Formula & System & Method & Remark & Result \\
\hline
C_O with added H near the a-Al$_{2}$O$_{3}$/a-InGaZn$_{4}$O$_{7}$ interface & 6.6 Å into the amorphous InGaZn4O7 from interface 1 & TASK & one site in one model; the glass itself may hold the carrier; the passivant doesn't stay bonded at the defect; includes a wider rearrangement of the stack; an unsure charge correction; its depth differs with its charge; the same calculation in HSE06 missed its lab check & thermodynamic transition level ε(+5/+3) relative to the valence band maximum of amorphous InGaZn$_{4}$O$_{7}$ 1.62 eV \\
near-interface N_O in an a-HfO$_{2}$/a-InGaZn$_{4}$O$_{7}$ stack & 6.5 Å into the amorphous InGaZn4O7 from interface 2, at a site bonded to 1 Ga + 1 In + 2 Zn & HISS & one site in one model; a metastable level in HSE06; includes a wider rearrangement of the stack; not converged with the cell's size; an unsure charge correction; the same calculation in HSE06 missed its lab check & thermodynamic transition level ε(+4/+3) relative to the valence band maximum of amorphous InGaZn$_{4}$O$_{7}$ 2.34 eV; thermodynamic transition level ε(+3/+2) relative to the valence band maximum of amorphous InGaZn$_{4}$O$_{7}$ 2.14 eV \\